{"compound": "Hf3Zr3FeSe2", "space_group": "P31m", "method": "DFT (r2SCAN)", "enthalpy of formation [eV atom⁻¹]": -0.6}
{"compound": "monoclinic Ag3NaFr4S4", "space_group": "C2/m", "method": "DFT (r2SCAN)", "enthalpy of formation [eV atom⁻¹]": -0.8}
{"compound": "Co6Fe3Al2In", "space_group": "Immm", "method": "DFT (r2SCAN)", "enthalpy of formation [eV atom⁻¹]": -0.3}
{"compound": "orthorhombic HfSbTe", "space_group": "Immm", "method": "DFT (PBEsol)", "enthalpy of formation [eV atom⁻¹]": -0.7}
{"compound": "tetragonal Fe2CeP2", "space_group": "I4/mmm", "method": "DFT (r2SCAN)", "enthalpy of formation [eV atom⁻¹]": -0.9}
{"compound": "YNi2CuGa4", "space_group": "R-3m", "method": "DFT (r2SCAN)", "enthalpy of formation [eV atom⁻¹]": -0.4}
{"compound": "monoclinic CuAu7Ag2", "space_group": "Pm", "method": "hybrid DFT (HSE06)", "enthalpy of formation [eV atom⁻¹]": 0.0}
{"compound": "orthorhombic CoRuTi2Si2", "space_group": "Pmn21", "method": "PET-OMat-S (machine-learned potential)", "enthalpy of formation [eV atom⁻¹]": -0.8}
{"compound": "AuCu8", "space_group": "I4/mmm", "method": "r2SCAN+SOC", "remark": "doubtful: it includes the strain energy of another functional's geometry", "enthalpy of formation [eV atom⁻¹]": 0.0}
{"compound": "Mn3FeCoPd2Ni", "space_group": "C2/m", "method": "MACE-MPA-0 (machine-learned potential)", "enthalpy of formation [eV atom⁻¹]": 0.0}
{"compound": "monoclinic TiSi4C5", "space_group": "Cm", "method": "DFT (r2SCAN)", "enthalpy of formation [eV atom⁻¹]": -0.3}
{"compound": "hexagonal CuAg3", "space_group": "P63/mmc", "method": "DFT (PBEsol)", "enthalpy of formation [eV atom⁻¹]": 0.1}